First-principles data

Calculations on the platinum interstitial in 4H-SiC (N↑ − N↓ equivalent to 1 μB at q = +1 and 0 μB at q = 0) with HISS (remark: such barriers missed their lab check, and real ones can be far lower) yield an electron capture barrier E$_{b}$ (classical, CCD, initial charge state q = +1) of 0.94 eV, a Marcus activation energy for electron capture by the defect in charge state +1 of 0.90 eV and a non-radiative hole-capture barrier by Marcus theory, starting from charge state 0 of 0.15 eV.